Simulation summary

crystal	symmetry	theory	shear modulus [GPa]	elastic modulus [GPa]
tetragonal In2Mg2Ba	I4/mmm	r2SCAN meta-GGA	25	61